Simulation summary

When Sc2O3 (Ia-3) is measured, the band gap is 6.0 eV (approximate). When Sc2O3 (R-3c, rhombohedral) is calculated with DFT (PBEsol), the theoretical Eg (direct) is 4.285 eV.

When Mg3ZnSiGeO8 (P3m1, trigonal) is calculated with vdW-DF, the enthalpy of formation is -2.4 eV atom⁻¹.

When SrCaZnWO6 (Pc, monoclinic) is calculated with HSE06 hybrid DFT, the theoretical energy gap is 4.4 eV.

We ran DFT (PBE) on ScInO3 (R-3) and found that its enthalpy of formation is -2.6 eV atom⁻¹.

We ran DFT (PBEsol) on neutral Al on the In site in AlInO3 (R32, rhombohedral) (40-atom cell, μi = μi(pure element)) and found that its ΔEf is -3.4 eV.

When a (0001)-oriented film of Sb (ca. 7 Å thick, outermost antimony exchanged for bismuth) is calculated with DFT (PBEsol) (remark: doubtful), the E_vac − EF is 3.8 eV.

When the neutral O vacancy in NbO (Pm-3m, cubic) (24-atom simulation cell, Nb-rich chemical potentials) is calculated with DFT (PBEsol), the ΔEf is 1.8 eV.

When the (001) facet of Ta4N5 (I4/m, tetragonal) (t_film = 4.3 Å) is calculated with DFT (PBE) (remark: doubtful), the average DOS within approximately ±0.2 eV of the Fermi level is 0.139 states/eV per atom.

We ran DFT (PBE) on the (001) facet of MoGe (P213, cubic) (t_film = 7.4 Å) (remark: doubtful: it includes the strain energy of another functional's geometry) and found that its E_surf is 1.7 J/m^2.

We ran DFT (PBEsol) on Sr2ZrTiO6 (Fm-3m) and found that its highest zone-center phonon frequency of the computed cell is 843.7 1/cm.

When CsPbI2Br perovskite (P4/mmm, tetragonal) is calculated with PBE+D3(BJ) (remark: doubtful: it includes the strain energy of another functional's geometry), the mixing enthalpy with respect to Pm-3m CsPbBr3 and Pm-3m CsPbI3 is 2.830 meV per atom.

When Mg2Bi3SbO12 (Cmm2, orthorhombic) is calculated with r²SCAN+D3(BJ), the directionally averaged hole effective mass (harmonic mean) is 1.619 m₀ and the mixing enthalpy with respect to P42/mnm MgBi2O6 and P42/mnm MgSb2O6 is 3.461 meV per atom.

When ordered AlAs0.2Sb0.8 (Cm, monoclinic) is calculated with r2SCAN meta-GGA, the average distance between Al and its 4 nearest neighbours is 2.635 angstrom.

When Tl substituting for Cd (site 2 of 2) in Cd2InVAs4 (I-4) (1 in 8) is calculated with DFT (PBE), the unit-cell edge length a is 6.107 angstrom, the unit-cell edge length c is 11.77 angstrom, the doped-site bond distance d_avg, averaged over the 4 nearest neighbours is 2.770 angstrom and the lattice volume change on a per-atom basis is 0.692 %.

We ran PBE+D3(BJ) on neutral Cu in an interstitial position in TiSn3Se8 (P-3m1, trigonal) (periodic cell with 36 atoms) and found that its maximum atomic displacement in the host lattice is 0.307 angstrom.

When BiSi2NbO8 (I-4m2) is calculated with DFT (PBE), the theoretical largest energy gap near the Fermi level is 1.109 eV and the theoretical energy gap between occupied and unoccupied states is 1.109 eV.